| Formula | Symmetry | System | Theory | Volume per atom [Å³/atom] |
|---|---|---|---|---|
| Mg3Cu2Zn | #65 | - | DFT-PBEsol | 16 |
| ScZrP2 | #166 | - | r2SCAN+SOC | 19 |
| CaMnS2O8 | #12 | - | DFT-PBEsol | 13 |
| K2Li2SeTe | #99 | uniaxially strained by -1.2% along [110] | r2SCAN+D3(BJ) | 26 |
| NbSn3S2Se6 | #156 | - | r2SCAN+D3(BJ) | 24 |
| Fe4Al3 | #139 | uniaxially strained by +4.5% along [001] | hybrid DFT (HSE06) | 14 |
| In5Ga2AsSb6 | #160 | - | DFT (r2SCAN) | 32 |
| Sc2SbSe | #123 | - | rev-vdW-DF2 | 23 |
| Ta2CoIr3 | #166 | - | MS-PBEl | 15 |
| VMoN2 | #58 | - | DFT-PBEsol | 9 |
| NiPdSi4 | #123 | - | DFT-PBEsol | 14 |
| NaGaAs | #12 | - | BLYP+D3(BJ) | 22 |